First-principles data

zincblende Sn0.5Ge0.5 | GFN1-xTB (tight binding) | B0 65 GPa
TaHfWC3 (Imm2) | MACE-MPA-0 (machine-learned potential) | B0 352 GPa
rocksalt YN (Fm-3m) | r2SCAN+rVV10 | B0 173 GPa
ordered In0.5Al0.5Bi (Amm2) | RPBE | B0 36 GPa
VTaC2 (P4/mmm) | PET-OMat-S (machine-learned potential) | B0 299 GPa
BaSnSO6 (F-43m) | MACE-MPA-0 (machine-learned potential) | B0 120 GPa
WMo2N3 (P63/mmc) | SevenNet-0 (machine-learned potential) | B0 368 GPa
ordered Sn0.5Ge0.25Si0.25 (I212121) | PET-OMat-S (machine-learned potential) | B0 48 GPa
PtPb3Se3Te (P4/mmm) | PET-MAD-S 1.6 (machine-learned potential) | B0 53 GPa
ordered Ge0.125Si0.875 (Pmm2) | GFN1-xTB (tight binding) | B0 83 GPa
GeS (R3m) | PET-OMat-S (machine-learned potential) | B0 38 GPa [expt.: GeS (alpha-SnS type, Pnma): bulk modulus = 40.7 GPa]
TiSnTe4 (Imma) | MACE-MPA-0 (machine-learned potential) | B0 19 GPa
ordered Mg0.5Zn0.5SiO3 (Cm) | MACE-MPA-0 (machine-learned potential) | B0 77 GPa
cubic GaAs | GGA-PBEsol | B0 71 GPa [expt.: bulk modulus = 74.8 GPa (zincblende)]
La2HgSnO6 (R-3) | SevenNet-l3i5 (machine-learned potential) | B0 85 GPa
Rb2LiBiCl6 (P4/mmm) | PET-OMat-S (machine-learned potential) | B0 17 GPa